Simulation summary

## Tl2PbUSe4 in P2/m
r²SCAN+rVV10 results
electron effective mass: 1.60 m_e

## trigonal TlInSiF6 in P3m1, trigonal
r2SCAN results
electron effective mass: 0.84 m_e

## monoclinic C10H24Br2GeP2 in C2/c, monoclinic
r²SCAN+rVV10 results
electron effective mass: 4.10 m_e

## Fischer's salt (K3Co(NO2)6)
r²SCAN+U results
electron effective mass: 5.30 m_e

## trigonal Ba3SrOs2O9 in P-3m1, trigonal
r2SCAN results
electron effective mass: 1.70 m_e

## hexagonal Cs2NaAu3(CN)6 in P63/mmc, hexagonal
r2SCAN results
electron effective mass: 0.43 m_e

## GdTaO4 in I41/a
r2SCAN results
electron effective mass: 6.10 m_e

## Sm2CoMnO6 in P21/c
r²SCAN+U results
electron effective mass: 2.00 m_e